B2AsSb (space group R3m, no. 160), (11-20)-oriented surface, 8.9 Å thick layer | DFT-PBE (remark: doubtful: it includes the strain energy of another functional's geometry) | specific surface energy: 1.19 J/m^2
Si2CGe (space group Pmn21, no. 31), (100)-oriented surface, 8.4 Å thick layer | DFT (LDA) | nearest-neighbor distance averaged over all atoms: 1.982 Å | geometric slab thickness excluding atomic radii: 8.054 Å | separation of the closest pair of atoms: 1.792 Å
Bi2Se2Te, two-dimensional crystal | DFT-HSE06 | conduction band minimum below the vacuum level: 4.81 eV
antimony triselenide (Sb2Se3) (space group Pnma, no. 62), two-dimensional crystal, 2-layer slab | DFT (LDA) | hole conductivity effective mass (directional harmonic mean): 0.761 mₑ
Sr2CaPbO (space group P4/mmm) | LAK | formation energy per atom: -1.62 eV/atom
InGa3Al2N6 (indium gallium aluminum nitride) (space group P3m1, no. 156), mercury substitutional on aluminum (site 1 of 2), 1-in-6 replacement | DFT-PBEsol | unit cell dimension a: 3.237 Å | unit cell dimension c: 15.84 Å | mean dopant-site bond length (CN = 4): 2.262 Å | volume change per atom: 2.341 %
aluminum nitride (AlN) (space group Fm-3m, no. 225), (110)-oriented surface, 15.7 Å thick layer | BLYP | conduction band minimum below the vacuum level: 2.95 eV [experiment: AlN (P63mc): electron affinity = 1.9 eV]
Sb2Se2Te (space group R3m) | r²SCAN+D3(BJ) (remark: doubtful: it includes the strain energy of another functional's geometry) | formation energy per atom: -0.23 eV/atom
La2ScAlO6 (lanthanum scandium aluminum oxide) (space group R-3, no. 148) | DFT-HSE06 | calculated energy band gap: 6.23 eV
AuCuSn2 intermetallic (space group P312, no. 149), (11-20)-oriented surface, 11.0 Å thick layer | DFT-r2SCAN | nearest-neighbor distance averaged over all atoms: 2.642 Å | geometric slab thickness excluding atomic radii: 9.481 Å | separation of the closest pair of atoms: 2.575 Å
PbBr2 (space group P-3m1), sheet, 1 layer | PBE0@PBE | conduction band minimum below the vacuum level: 3.60 eV
Sr2Bi (space group I4/mmm), (100) surface, 10.1 Å film | DFT-PBEsol | work function φ: 2.48 eV
rock-salt TiN (space group Fm-3m), (110) surface, 6.0 Å film | DFT-PBE | density of states within about 0.2 eV of the Fermi energy: 0.521 states/eV per atom
Zr3CN2 (space group P-3m1, no. 164) | DFT-PBEsol | unit cell dimension a: 3.253 Å | unit cell dimension c: 7.951 Å
platinum (Pt) (space group Fm-3m, no. 225) | DFT-PBE (remark: doubtful) | density of states within about 0.4 eV of the Fermi energy: 1.477 states/eV per atom
FeCoPd (space group I4mm) | DFT-PBEsol | density of states within about 0.2 eV of the Fermi energy: 0.850 states/eV per atom | mean Fermi velocity ⟨vF⟩: 2.959 10⁵ m/s | spin polarization near the Fermi level: -65.45 % | largest atomic spin magnetic moment: 2.843 μ_B